formula & space group & system & theory & remark & relative energy vs. the P3 ordering with 25% heteroatomic pairs [meV per atom] \\
\hline
TiSnSi$_2$O$_8$ & No. 143 & P3 order with 100% unlike pairs & r²SCAN & doubtful: it includes the strain energy of another functional's geometry & -10.82 \\